First-principles data

We ran GGA-PBEsol on triclinic Mo$_{4}$W$_{5}$Ir$_{3}$Pt$_{3}$Al$_{9}$ (P1) and found that its mixing enthalpy with respect to P3 Mo$_{3}$IrPtAl$_{3}$ and P3 W$_{3}$IrPtAl$_{3}$ is -0.534 meV/atom.